Simulation summary

[DFT-r2SCAN] GaN (space group P63mc), ordered alloy with Sc substituting for 1 of 2 Ga atoms, WZ structure, P3m1 GaScN2 cell, charge state q = 0, Sc substituted on whole (0001) planes, tension ∥ [0001], other σ_ij = 0: distance between the Sc-N neighbours that the load stretches most (at 22.5% tensile strain) = 2.700 Å